DFT results

complexation reaction [Ti(OH)4(H2O)2] + H3PO4 ⇌ [TiO(HPO4)(H2O)4] + H2O in aqueous medium, ligand, in any protonation state: phosphate / r2SCAN-D4/SMD//B3LYP-D4 with 12 explicit outer waters (remark: not checked against measurements, and ωB97M-V/SMD's mean absolute error on binding constants is 1.8 log units) / log10 of the equilibrium constant at 25 °C: 4.5
B on the Al site at the 180° domain boundary on the (10-10) plane in wurtzite AlN, zigzag IDB* model, biaxial basal strain Δa/a = +2%, one defect (q = 0) in each 93 Å² of wall / r2SCAN+rVV10 (remark: not checked against measurements) / binding energy to the wall (positive if they attract): 0.091 eV / size of its energy difference between the two domains: 0.000 eV